Within r2SCAN with semicore states, an O atom (bonded to 4 In at 2.04 to 2.35 Å) in amorphous In-Zn oxide (In:Zn = 2:1) (defect-free, quenched sample 8) (remark: such values missed their lab check; a learned potential made the glass) is found to have a quadrupole coupling C_Q of ¹⁷O of -1.84 MHz. Within HSE06-D3(BJ)//r2SCAN+rVV10, the reaction CoCp(CO)2 → Co(C5H5)(CO)* + CO (neutral ligand's displacement) on β-Si3N4(0001) with 6.0 NH2 and 6.0 NH per nm² (1.50 nm² cell) (remark: not checked against measurements; a spin crossing wasn't calculated; its electronic state is in doubt) is found to have an activation barrier (from the adsorbed state) of 1.27 eV, a transition-state energy (relative to the separated reactants) of 0.69 eV and a reverse barrier (from the adsorbed products) of 0.28 eV. An ordered monolayer of the amine C12H27N (R-NH2 → RNH2*, R = dodecyl) on bare Re(0001) (4.36 molecules per nm², 2 per cell) was studied in r2SCAN+rVV10 on rev-vdW-DF2 geometries (remark: this kind of calculation missed its lab check; such changes were mostly too negative), where its change in work function on coating equals -2.97 eV. Within RPBE//rev-vdW-DF2, CH3CHO adsorbed on Al-terminated NiAl(100) (remark: the same calculation in rev-vdW-DF2 missed its lab check on binding energies) is found to have a harmonic free energy of adsorption at 10 Pa (200 °C) of -0.26 eV, a harmonic free energy of adsorption at 10 Pa (300 °C) of 0.02 eV and a harmonic free energy of adsorption at 10 Pa (400 °C) of 0.30 eV.